| crystal | functional | remark | result |
|---|---|---|---|
| Hf₃Ba on top of ZrO₂ | r2SCAN with HSE06 band edges | a learned potential made the glass; doubtful | Schottky barrier to the valence band 4.34 eV |
| As₂Te₃(001)/InP(111)A junction, lattice match 3 | r2SCAN+rVV10 with HSE06 band edges | - | valence band offset Ev(As₂Te₃) − Ev(InP) 0.586 eV; conduction band offset Ec(As₂Te₃) − Ec(InP) -0.131 eV |
| InGaAs₂(100) [zincblende (110)]/CuGaSe₂(101) junction | r2SCAN+rVV10 with HSE06 band edges | - | valence band offset Ev(InGaAs₂) − Ev(CuGaSe₂) 0.324 eV; conduction band offset Ec(InGaAs₂) − Ec(CuGaSe₂) -0.481 eV |
| F-43m ZnS(100) on P63mc ZnO(11-20) | r2SCAN+rVV10 | - | ideal work of separation 1.41 J/m^2; minimum interfacial distance 1.92 Å; interfacial dipole energy -0.416 eV |